Calculated properties

## thermal ALD of Ru on Ru(0001) from Ru(CH3)Cp(CO)2, then HCHO, doses: 10 Pa for 2 s then 100 Pa for 10 s, with 5 s purges
a mean-field microkinetic model on RPBE//rev-vdW-DF2 (worse than guessing on published processes) results
remark: this model missed its lab check; the model has no sink for the precursor's carbon, so any that stays limits growth; no growth of Ru, with solid C favoured; that may be false, as this functional puts deposition too far uphill
net Ru deposition per ALD cycle at 100 °C: 0.00 atoms/nm²
net Ru deposition per ALD cycle at 200 °C: 0.00 atoms/nm²
net Ru deposition per ALD cycle at 300 °C: 0.00 atoms/nm²